First-principles data

## amorphous indium-zinc oxide (1:5 In:Zn), Zn atom (bonded to 3 O at 1.84 to 1.97 Å), defect-free, quenched sample 6
r2SCAN with semicore states results
remark: such values missed their lab check; a learned potential made the glass
⁶⁷Zn quadrupole coupling C_Q (eQV_zz/h): 53.5 MHz

## amorphous In-Ga-Zn oxide (In:Ga:Zn = 1:1:2), Zn atom (bonded to 4 O; 3.02 Å from the defect) at interstitial H (charge -1; as a hydroxyl; nearest metals Ga at 2.3 Å, Zn at 2.5 Å, Ga at 2.5 Å, Ga at 2.8 Å and Zn at 3.0 Å)
DFT-r2SCAN results
remark: such values missed their lab check; a learned potential made the glass; metals trap two of the electrons, and in HSE06 such forms are almost never as stable as charge +1; includes a lasting rearrangement of the glass; the sign means little, as η is near 1
⁶⁷Zn quadrupole coupling C_Q (eQV_zz/h): -23.2 MHz
electric field gradient asymmetry parameter: 0.96

## amorphous Ga-Zn oxide (Ga:Zn = 1:5), Zn atom (bonded to 5 O; to 4 O without the defect; 2.80 Å from the defect) at interstitial H (charge -1; as a hydroxyl; nearest metals Zn at 2.4 Å, Zn at 2.5 Å, Zn at 2.5 Å, Zn at 2.8 Å and Zn at 3.1 Å)
HSE06 on r2SCAN geometries results
remark: such values missed their lab check; a learned potential made the glass; it may ionize in a larger cell; metals trap two of the electrons, and in HSE06 such forms are almost never as stable as charge +1
⁶⁷Zn quadrupole coupling C_Q (eQV_zz/h): -15.4 MHz

## amorphous gallium-zinc oxide (5:1 Ga:Zn), Zn atom (bonded to 4 O; 3.50 Å from the defect) at interstitial H (charge -1; as H on metal; nearest metals Ga at 1.5 Å, Ga at 2.7 Å, Ga at 2.8 Å, Ga at 3.2 Å and Zn at 3.4 Å)
DFT-r2SCAN results
remark: such values missed their lab check; a learned potential made the glass; usually not the lowest form at this charge; the sign means little, as η is near 1
⁶⁷Zn quadrupole coupling C_Q (eQV_zz/h): -19.6 MHz
electric field gradient asymmetry parameter: 0.92

## amorphous indium-zinc oxide (2:1 In:Zn), Zn atom (bonded to 3 O; to 4 O without the defect; 2.95 Å from the defect) at interstitial H (charge -1; as a hydroxyl; nearest metals Zn at 2.5 Å, Zn at 2.6 Å, In at 2.7 Å, In at 2.8 Å and In at 2.9 Å)
HSE06 on r2SCAN geometries results
remark: such values missed their lab check; a learned potential made the glass; metals trap two of the electrons, and in HSE06 such forms are almost never as stable as charge +1; includes a lasting rearrangement of the glass
⁶⁷Zn quadrupole coupling C_Q (eQV_zz/h): 49.2 MHz

## amorphous indium-zinc oxide (1:2 In:Zn), Zn atom (bonded to 3 O at 1.91 to 1.93 Å), defect-free, quenched sample 4
LAK on r2SCAN geometries results
remark: such values missed their lab check; a learned potential made the glass
⁶⁷Zn quadrupole coupling C_Q (eQV_zz/h): 47.3 MHz

## a-InGaZnO (In:Ga:Zn = 5:1:3), Zn atom (bonded to 4 O at 1.89 to 2.12 Å), defect-free, quenched sample 5
LAK on r2SCAN geometries results
remark: such values missed their lab check; a learned potential made the glass; the sign means little, as η is near 1
⁶⁷Zn quadrupole coupling C_Q (eQV_zz/h): 23.2 MHz

## amorphous Ga-Zn oxide (Ga:Zn = 1:1), Zn atom (bonded to 4 O; 2.35 Å from the defect) at interstitial H (charge -1; as H on metal; nearest metals Zn at 1.7 Å, Zn at 1.8 Å, Zn at 2.3 Å, Zn at 2.4 Å and Zn at 2.7 Å)
HSE06 on r2SCAN geometries results
remark: such values missed their lab check; a learned potential made the glass; usually not the lowest form at this charge; includes a lasting rearrangement of the glass
⁶⁷Zn quadrupole coupling C_Q (eQV_zz/h): 26.0 MHz

## amorphous In-Zn oxide (In:Zn = 1:3), Zn atom (bonded to 4 O; 2.34 Å from the defect) at two interstitial H from a split H2 (charge 0; as one H on metal and a hydroxyl; the metals nearest to either H are Zn at 1.6 Å, Zn at 2.3 Å, Zn at 2.4 Å, Zn at 2.4 Å and Zn at 2.6 Å)
HSE06 on r2SCAN geometries results
remark: such values missed their lab check; a learned potential made the glass
⁶⁷Zn quadrupole coupling C_Q (eQV_zz/h): 26.3 MHz

## a-InGaZnO (In:Ga:Zn = 5:1:6), Zn atom (bonded to 4 O; 2.74 Å from the defect) at interstitial H (charge -1; as H on metal; nearest metals In at 1.9 Å, In at 2.1 Å, Zn at 2.7 Å, Zn at 2.9 Å and In at 3.1 Å)
LAK on r2SCAN geometries results
remark: such values missed their lab check; a learned potential made the glass; usually not the lowest form at this charge
⁶⁷Zn quadrupole coupling C_Q (eQV_zz/h): 16.7 MHz

## amorphous gallium-zinc oxide (1:2 Ga:Zn), Zn atom (bonded to 4 O; 3.87 Å from the defect) at an O vacancy holding one H (charge -1; as H on metal; the missing O was bonded to 3 Ga; nearest metals Ga at 1.5 Å, Ga at 1.9 Å, Ga at 2.0 Å, Zn at 2.5 Å and Zn at 3.4 Å)
DFT-r2SCAN results
remark: such values missed their lab check; a learned potential made the glass; it may ionize in a larger cell; metals trap two of the electrons, and in HSE06 such forms are almost never as stable as charge +1
⁶⁷Zn quadrupole coupling C_Q (eQV_zz/h): -12.9 MHz
electric field gradient asymmetry parameter: 0.79

## a-InGaZnO (In:Ga:Zn = 1:2:1), Zn atom (bonded to 4 O; 2.88 Å from the defect) at interstitial H (charge -1; as H on metal; nearest metals Zn at 1.6 Å, Zn at 1.8 Å, Zn at 2.9 Å, In at 3.3 Å and Ga at 3.5 Å)
DFT-r2SCAN results
remark: such values missed their lab check; a learned potential made the glass; usually not the lowest form at this charge; includes a lasting rearrangement of the glass; the sign means little, as η is near 1
⁶⁷Zn quadrupole coupling C_Q (eQV_zz/h): 20.6 MHz
electric field gradient asymmetry parameter: 0.96

## a-InGaZnO (In:Ga:Zn = 3:1:1), Zn atom (bonded to 3 O and 1 H; to 4 O without the defect; 1.81 Å from the defect) at an O vacancy holding one H (charge -1; as H on metal; the missing O was bonded to 2 In and 2 Zn; nearest metals Zn at 1.8 Å, Zn at 1.9 Å, In at 2.1 Å, In at 2.6 Å and Zn at 3.7 Å)
HSE06 on r2SCAN geometries results
remark: such values missed their lab check; a learned potential made the glass; it may ionize in a larger cell; metals trap two of the electrons, and in HSE06 such forms are almost never as stable as charge +1
⁶⁷Zn quadrupole coupling C_Q (eQV_zz/h): 28.4 MHz

## a-InGaZnO (In:Ga:Zn = 1:3:6), Zn atom (bonded to 4 O; 3.63 Å from the defect) at an O vacancy (charge 0; the missing O was bonded to 4 Zn; nearest metals Zn at 1.6 Å, Zn at 1.8 Å, Zn at 1.8 Å, Zn at 2.9 Å and Zn at 3.1 Å)
HSE06 on r2SCAN geometries results
remark: such values missed their lab check; a learned potential made the glass
⁶⁷Zn quadrupole coupling C_Q (eQV_zz/h): -29.1 MHz

## amorphous gallium-zinc oxide (2:1 Ga:Zn), Zn atom (bonded to 4 O; 3.26 Å from the defect) at an O vacancy (charge +2; the missing O was bonded to 3 Ga; nearest metals Ga at 2.7 Å, Ga at 2.7 Å, Ga at 3.3 Å, Zn at 3.3 Å and Ga at 3.3 Å)
HSE06 on r2SCAN geometries results
remark: such values missed their lab check; a learned potential made the glass
⁶⁷Zn quadrupole coupling C_Q (eQV_zz/h): 39.8 MHz

## a-InGaZnO (In:Ga:Zn = 2:3:1), Zn atom (bonded to 4 O; 3.74 Å from the defect) at an O vacancy with one H 2.5 Å away (charge -1; as H on metal; the missing O was bonded to 2 Ga and 1 Zn; the metals nearest to the vacant site are Ga at 1.4 Å, Zn at 1.6 Å, Ga at 2.9 Å, Ga at 3.4 Å and Zn at 3.4 Å)
LAK on r2SCAN geometries results
remark: such values missed their lab check; a learned potential made the glass; metals trap two of the electrons, and in HSE06 such forms are almost never as stable as charge +1
⁶⁷Zn quadrupole coupling C_Q (eQV_zz/h): 31.3 MHz

## amorphous phase of InGaZnO4 (3 K/ps quench), Zn atom (bonded to 5 O; 3.99 Å from the defect) at an O vacancy (charge +2; the missing O was bonded to 2 Ga and 2 Zn; nearest metals Ga at 2.1 Å, Zn at 2.2 Å, Zn at 2.3 Å, Ga at 2.4 Å and In at 3.4 Å)
LAK on r2SCAN geometries results
remark: such values missed their lab check; a learned potential made the glass
⁶⁷Zn quadrupole coupling C_Q (eQV_zz/h): -22.1 MHz

## a-InGaZnO (In:Ga:Zn = 4:2:3), Zn atom (bonded to 3 O and 1 H; to 5 O without the defect; 1.82 Å from the defect) at an O vacancy with one H 2.2 Å away (charge -1; as H on metal; the missing O was bonded to 1 In, 1 Ga and 2 Zn; the metals nearest to the vacant site are Zn at 1.4 Å, Ga at 1.5 Å, Zn at 2.0 Å, In at 2.4 Å and Zn at 3.4 Å)
HSE06 on r2SCAN geometries results
remark: such values missed their lab check; a learned potential made the glass; it may ionize in a larger cell; metals trap two of the electrons, and in HSE06 such forms are almost never as stable as charge +1; the sign means little, as η is near 1
⁶⁷Zn quadrupole coupling C_Q (eQV_zz/h): 15.4 MHz

## a-InGaZnO (In:Ga:Zn = 1:4:1), Zn atom (bonded to 4 O; 2.72 Å from the defect) at interstitial H (charge -1; as H on metal; nearest metals Ga at 1.7 Å, Ga at 1.8 Å, Ga at 2.6 Å, Zn at 2.7 Å and In at 3.1 Å)
LAK on r2SCAN geometries results
remark: such values missed their lab check; a learned potential made the glass; usually not the lowest form at this charge; the sign means little, as η is near 1
⁶⁷Zn quadrupole coupling C_Q (eQV_zz/h): 25.3 MHz

## a-InGaZnO (In:Ga:Zn = 2:1:1), Zn atom (bonded to 4 O; 3.37 Å from the defect) at an O vacancy holding one H (charge +1; as H on metal; the missing O was bonded to 3 In and 1 Zn; nearest metals In at 2.0 Å, Zn at 2.0 Å, In at 2.3 Å, In at 2.4 Å and Ga at 3.2 Å)
LAK on r2SCAN geometries results
remark: such values missed their lab check; a learned potential made the glass
⁶⁷Zn quadrupole coupling C_Q (eQV_zz/h): -29.4 MHz

## amorphous indium-zinc oxide (1:1 In:Zn), Zn atom (bonded to 4 O; 3.69 Å from the defect) at interstitial H (charge -1; as H on metal; nearest metals Zn at 1.7 Å, Zn at 1.8 Å, Zn at 2.8 Å, Zn at 3.1 Å and In at 3.5 Å)
HSE06 on r2SCAN geometries results
remark: such values missed their lab check; a learned potential made the glass; usually not the lowest form at this charge
⁶⁷Zn quadrupole coupling C_Q (eQV_zz/h): 22.0 MHz

## amorphous In-Ga-Zn oxide (In:Ga:Zn = 2:1:2), Zn atom (bonded to 4 O; 3.02 Å from the defect) at interstitial H (charge -1; as a hydroxyl; nearest metals In at 2.7 Å, Zn at 2.7 Å, Zn at 2.7 Å, Ga at 2.9 Å and Zn at 3.0 Å)
DFT-r2SCAN results
remark: such values missed their lab check; a learned potential made the glass; metals trap two of the electrons, and in HSE06 such forms are almost never as stable as charge +1; includes a lasting rearrangement of the glass
⁶⁷Zn quadrupole coupling C_Q (eQV_zz/h): 21.0 MHz
electric field gradient asymmetry parameter: 0.50